DFT results

W4As3Te2Br3 (Pm) | LDA | calculated band gap: 0.00 eV
InGa3P3Sb (Pmm2), -2.4% axial strain in the [100] direction | GFN1-xTB (tight binding) | volume: 24.0 Å³ per atom